{"compound": "Th4C3P", "space_group": "Pm-3m", "method": "isotropic Eliashberg theory in PBEsol", "superconducting temperature by isotropic Eliashberg theory [K]": 4.7}
{"compound": "monoclinic B2O9S2", "space_group": "C2", "method": "r²SCAN+rVV10", "volume [Å³ per atom]": 10.4}
{"compound": "hexagonal AgPm3S7Sn", "space_group": "P6_3", "method": "DFT (r2SCAN)", "remark": "without LO-TO splitting", "highest zone-center phonon frequency [cm⁻¹]": 393}
{"compound": "alpha-SnSe", "space_group": "Pnma", "method": "r²SCAN, averaged at 300 K", "mean hole mass [mₑ]": 0.23, "measured": "hole mass 0.15 m_e (orthorhombic, density-of-states)"}
{"compound": "trigonal B2Rh2V", "space_group": "P3_1", "method": "DFT (r2SCAN)", "volume [Å³ per atom]": 10.5}
{"compound": "rhombohedral F3Rb", "space_group": "R-3m", "method": "r²SCAN+rVV10", "lowest optical vibration at Γ [cm⁻¹]": 126, "highest vibration at Γ, with the longitudinal shift [cm⁻¹]": 634}
{"compound": "monoclinic Ge2MgO4", "space_group": "P2/m", "method": "hybrid DFT (HSE06)", "theoretical least direct gap [eV]": 3.55}
{"compound": "orthorhombic GePdSe", "space_group": "Pca2_1", "method": "r²SCAN+rVV10", "volume [Å³ per atom]": 18.5}
{"compound": "Hf3PdN", "space_group": "Cmcm", "method": "r²SCAN+rVV10", "formation energy [eV per atom]": -1.18}
{"compound": "Ra2WO5", "space_group": "Pna21", "method": "DFT (r2SCAN)", "formation energy [eV per atom]": -2.86}
{"compound": "CsCaLuF6", "space_group": "F-43m", "method": "r²SCAN+rVV10", "theoretical band gap [eV]": 6.87}
{"compound": "triclinic Ga4P4S13Se3", "space_group": "P1", "method": "r²SCAN+rVV10", "mean electron effective mass [electron masses]": 1.26}